1. Ti2FeIr2PdAl2 (P-4m2), +1% biaxial strain in the (001) plane: r²SCAN (remark: without LO-TO splitting) ω_max(Γ) 361 1/cm
2. PF3 (Ama2, #40), P = 0.5 GPa: HSE06+D3(BJ) lowest optical phonon frequency at Γ (imaginary shown as negative) 40.39 1/cm
3. In3LiSb2Te2 (P-4m2, #115): GGA-PBEsol K0 33 GPa
4. MgHg4SeTe4 (Imm2), at 1 GPa: r²SCAN+rVV10 (remark: doubtful: so small a gap may close between the k-points) computed VBM–CBM gap 0.0 eV
5. Co6MoTi (P4/mmm, #123): GGA-PBEsol ΔHf -0.2 eV per atom
6. KCsO (R3m, #160): TASK (remark: doubtful) reciprocal of the direction-averaged inverse hole effective mass 5.101 mₑ
7. Cu3Au-type Ni3Mn, -1.6% equibiaxial strain in (001): HSE12s density of states within about 0.2 eV of the Fermi energy 0.298 states/eV per atom, spin polarization near the Fermi level -38.52 %, largest atomic spin magnetic moment 4.211 Bohr magnetons, strain energy per atom -34.58 meV per atom, mean in-plane normal stress in the tension-positive convention 3.441 GPa [measured: unstrained Ni3Mn (Pm-3m): ordered moment = 3.18 μB (for Mn, ordered alloy, average Mn moment)]
8. TlHHfF6 (P1, #1): GGA-PBEsol (remark: doubtful) volume per atom 18 Å³ per atom
9. SnSr2Se3 (P-3m1, #164): LDA reciprocal of the direction-averaged inverse hole effective mass 0.398 mₑ
10. Sr3Na3AsSb2 (P-62m, #189), P = 6 GPa: LDA lowest optical phonon frequency at Γ (imaginary shown as negative) 100.4 1/cm
11. ZnTi6Si (P-6m2, #187): r²SCAN+SOC volume per atom 16 Å³ per atom
12. Ta2ZrC (Cmmm, #65), +1% equibiaxial strain in (001): r²SCAN volume per atom 17 Å³ per atom
13. CuAl (P6/mmm, #191), +2.4% strain along the [1-100] axis, no transverse cell relaxation: EAM (force field) strain energy per atom 4.516 meV per atom, uniaxial stress (+ tensile, − compressive) 3.927 GPa
14. KMg4Sb3 (P4/mmm), at 2 GPa: rSCAN volume per atom 29 Å³ per atom
15. TlCaSbI4Br2 (C2, #5): GGA-PBEsol reciprocal of the direction-averaged inverse hole effective mass 1.530 mₑ, VRH shear modulus G 4.67 GPa, VRH-averaged elastic modulus E 12.62 GPa, νH 0.352, isotropic aggregate VP 2.084 km/s
16. GeSiO4 (Cmmm, #65), (001) biaxial strain, ε∥ = +2%, ε⊥ = 0: r²SCAN average nearest-neighbour interatomic distance 1.825 angstrom, shortest center-to-vertex distance in the Ge coordination polyhedron 1.863 angstrom, longest Ge–neighbour distance in the first coordination sphere 1.970 angstrom